According to DFT-LDA, a (10-10)-oriented surface of wurtzite ZnS (6.6 Å slab) has an E_vac − E_VBM of 6.0 eV. Experimentally, ZnS (phase not stated) has an ionisation energy of 7.5 eV.
At the GGA-PBE level, magnesium cadmium zinc oxide (MgCdZn6O8) (Cm) shows a mass density of 5.320 g cm⁻³, a mean nearest-neighbour distance of 2.008 Å, a unit-cell parameter a of 10.70 Å, a unit-cell edge length b of 6.644 Å, a c-axis length of 7.851 Å and a ∠(a, c) of the conventional cell of 132.7 degrees.
According to revPBE, potassium magnesium hydride (K2MgH4) (I4/mmm) (biaxially strained by +3.6% in the (001) plane) has a calculated widest DOS gap near the Fermi level E_F of 3.633 eV and a calculated energy gap between occupied and unoccupied states of 3.633 eV.
At the GGA-PBEsol level, the (11-20) surface of Si3CGe2 (P3m1) (3.6 Å film) shows a calculated smallest direct gap of 0.702 eV.
At the GGA-PBEsol level, platinum palladium nickel germanide (PtPdNi2Ge4) (Pm) shows a unit-cell parameter a of 5.477 Å, a unit-cell edge length b of 3.555 Å, a c-axis length of 5.998 Å, a mass density of 10.09 g cm⁻³, a mean nearest-neighbour distance of 2.387 Å and a ∠(a, c) of the conventional cell of 90.22 degrees.
According to GGA-PBEsol, a neutral H interstitial defect (H_i) in nickel oxide (NiO) (R-3m) (cell size N_atoms = 28) has a greatest distance moved by any host atom of 0.329 Å.
At the WC level, a free-standing 2D crystal of WSeS (remark: doubtful: it includes the strain energy of another functional's geometry) shows an alloy formation energy referenced to the corresponding WSe2 and WS2 sheets of -1.68 meV/atom.
According to GGA-PBE, a Cu atom occupying a Ni lattice site (Cu_Ni) in Fe-Ni compound Fe7Ni (Im-3m) (substitution level 1/4) has a unit-cell parameter a of 5.701 Å, a ⟨d⟩ from the doped site to its 8 NNs of 2.477 Å and a change in average atomic volume of -0.111 %.